Computed values

Ir(111) (clean surface), surface Ir atom (bonded to 9 Ir, and to C and Ru of the adsorbate; 0.2 Å above the adsorbate-free surface's top heavy atom; one of 2 alike) beside intact adsorbed RuCp2, coverage 0.98 × 10¹⁴ cm⁻²; PBEsol ΔSCF on r2SCAN+rVV10 geometries (remark: its lab check passed, but had no case like this; partly dissociated, with a bond stretched by over 18%; at best metastable, as a reacted form is lower); core-level Ir 4f7/2 binding energy (from the Fermi level, calibrated to one measured line): 60.51 eV; core-level Ir 4f7/2 binding-energy shift (relative to the substrate's own line): -0.29 eV